Calculated properties

Crystal & System & Functional & out-of-plane distance from the center plane of the sheet [Å] & net Bader charge of Nb [e] & Hirshfeld magnetic moment of Nb [μ_B] & Total spin magnetic moment [μ_B] & Nearest-neighbour Nb–O distance [Å] & Nearest-neighbour Nb–N distance [Å] \\
\hline
single niobium atom on free-standing graphene with a divacancy whose 4 rim atoms alternate N, O, N, ... & at the preferred binding site & r2SCAN+rVV10 & 0.18 & 1.96 & 0.89 & 1 & 1.96 & 2.07 \\